First-principles data

Q: What does LDA on r²SCAN+rVV10 geometries give for a metal-ferroelectric-metal stack of (111)-oriented Pca2_1 Hf₀.₅Zr₀.₅O₂ and Rh(111) electrodes at zero bias (6 cation planes thick, ordered alloy, fcc Rh strained to fit the film, abrupt single-domain model, polarization counted from cubic fluorite, with 1 O added for each outermost cation at its top interface, polarized away from the top interface) (remark: not checked against measurements)?
A: The shift of the top interface's electron barrier from the stoichiometric interface's is 0.63 eV.

Q: What does PBEsol on r²SCAN+rVV10 geometries give for a shorted SrRuO₃(001)/PbTiO₃(001)/SrRuO₃(001) MFM stack (tetragonal P4mm ferroelectric, RuO₂ electrode termination) (17 cation monolayers, PbO terminal planes, cubic perovskite SrRuO₃ electrodes strained in-plane to the film, atomically sharp single-domain model, top-interface terminal cations all replaced by Ca, polarization directed toward the top interface) (remark: not checked against measurements; sensitive to spin; a band edge is near the Fermi level in r2SCAN+rVV10, so carriers may spill into the film; a band edge is near the Fermi level in r2SCAN+rVV10, so carriers may spill into the film in the reference capacitor)?
A: The shift of the top interface's electron barrier from the stoichiometric interface's is -0.01 eV.

Task: estimate the LDA on r²SCAN+rVV10 geometries result for a shorted capacitor of polar (Pca21) Hf0.5Zr0.5O2 (001) between Ti-ended TiN(111) electrodes (8 cation planes thick, ordered alloy, rock-salt TiN strained to fit the film, abrupt single-domain model, polarization counted from cubic fluorite, with W in place of all the outermost cations and 1 O added for each outermost cation at its top interface, polarized away from the top interface) (remark: not checked against measurements; the film became distorted at an interface; the reference film became distorted at an interface).
Answer: shift of the top interface's electron barrier from the stoichiometric interface's 1.15 eV

Q: What does LDA on r²SCAN+rVV10 geometries give for an MFM capacitor at V = 0 (film: Pca21 Hf₀.₅Zr₀.₅O₂ (001), both electrodes: W (110)) (8-cation-layer ordered-alloy film, bcc-W electrodes strained to the film lattice, monodomain, sharp interfaces, P relative to cubic fluorite, topmost cation layer fully substituted with Al, 1/2 O vacancies at the top interface per cation in that layer, P pointing away from the top electrode) (remark: not checked against measurements)?
A: The shift of the top interface's electron barrier from the stoichiometric interface's is 0.81 eV.

Q: What does LDA on r²SCAN+rVV10 geometries give for a shorted capacitor of polar (Pca21) Hf0.5Zr0.5O2 (001) between RuAl(110) electrodes (8 cation planes thick, ordered alloy, CsCl-type RuAl strained to fit the film, abrupt single-domain model, polarization counted from cubic fluorite, with 1/2 O added and 1/2 H added for each outermost cation at its top interface, polarized away from the top interface) (remark: not checked against measurements)?
A: The shift of the top interface's electron barrier from the stoichiometric interface's is 0.00 eV.

Q: What does PBEsol on r²SCAN+rVV10 geometries give for an MFM capacitor at V = 0 (film: Pca21 Hf₀.₅Zr₀.₅O₂ (001), both electrodes: Mo (110)) (8 cation planes thick, ordered alloy, bcc Mo strained to fit the film, abrupt single-domain model, polarization counted from cubic fluorite, with Hf in place of all the outermost cations at its top interface, polarized away from the top interface) (remark: not checked against measurements)?
A: The shift of the top interface's electron barrier from the stoichiometric interface's is -0.02 eV.

Task: estimate the PBEsol on r²SCAN+rVV10 geometries result for a short-circuited Ru(0001)/wurtzite AlN(0001)/Ru(0001) capacitor (8 cation planes thick, hcp Ru strained to fit the film, abrupt single-domain model, with 1/3 N added for each outermost cation at its top interface, polarized toward the top interface) (remark: not checked against measurements; sensitive to the k-mesh in the reference capacitor).
Answer: shift of the top interface's electron barrier from the stoichiometric interface's -0.19 eV